With PBE, we obtain for the neutral Si vacancy (V(Si)) (site 2 of 3) in ordered Si1.5Ge1.5N4 (Pm) (28-atom supercell, elemental reference states) a formation energy of 11.19 eV.